Calculated properties

- K2AgCdBr6 (P2_1/c): r2SCAN+rVV10 NN Ag–Br separation 2.61 angstrom, NN Cd–Br separation 2.62 angstrom, NN K–Br separation 3.24 angstrom
- BiAuTe2 (R-3m): r2SCAN+rVV10 NN Au–Te separation 2.55 angstrom, NN Bi–Te separation 3.13 angstrom
- La2Au3Al4Sn (P-4m2): DFT (r2SCAN) NN Au–Al separation 2.48 angstrom, NN Al–Sn separation 2.72 angstrom, NN La–Al separation 3.37 angstrom
- Mo2AlSi (P4mm): DFT (r2SCAN) NN Mo–Si separation 2.63 angstrom, NN Al–Si separation 2.66 angstrom, NN Mo–Al separation 2.67 angstrom
- Ti4SnC2Sb (P-6m2): DFT (r2SCAN) NN Ti–C separation 2.15 angstrom, NN Ti–Sb separation 2.88 angstrom, NN Ti–Sn separation 2.96 angstrom
- CaPt3In6 (P2_1/m): DFT (r2SCAN) NN Pt–In separation 2.67 angstrom, NN Ca–Pt separation 3.16 angstrom
- Sr8Ca2Ag (Immm): DFT (r2SCAN) NN Sr–Ag separation 3.16 angstrom, NN Sr–Ca separation 4.05 angstrom
- ordered Ba0.5Sr0.5PdTl2 (Amm2): DFT (r2SCAN) NN Pd–Tl separation 2.87 angstrom, NN Ba–Pd separation 3.15 angstrom, NN Sr–Pd separation 3.17 angstrom